DFT results

LiCa2AgI6 (R3) / r²SCAN+D4 (remark: without LO-TO splitting) / highest zone-center phonon frequency 210 cm-1
orthorhombic Ga3TiV2 (Cmmm, orthorhombic), [010] axis strained uniaxially by +1.2% / HSE (remark: without LO-TO splitting) / highest zone-center phonon frequency 324 cm-1
orthorhombic InLaLi4 (Cmmm, orthorhombic) / HSE03 (remark: without LO-TO splitting) / highest zone-center phonon frequency 399 cm-1
rhombohedral CrF6 (R-3, rhombohedral), at 1 gigapascals / rVV10 (remark: without LO-TO splitting) / highest zone-center phonon frequency 675 cm-1
cubic F6HfSr (Fm-3m, cubic) / r²SCAN (remark: without LO-TO splitting) / highest zone-center phonon frequency 629 cm-1
tetragonal Ag2Au2Ca (I4/mmm, tetragonal) / PET-OMat-S (machine-learned potential) (remark: without LO-TO splitting) / highest zone-center phonon frequency 144 cm-1
monoclinic CdK2S4Sn (C2, monoclinic), [010] axis strained uniaxially by +0.8% / r²SCAN (remark: without LO-TO splitting) / highest zone-center phonon frequency 351 cm-1
orthorhombic CdMg3Te4 (Pmm2, orthorhombic) / GGA-PBEsol (remark: without LO-TO splitting) / highest zone-center phonon frequency 272 cm-1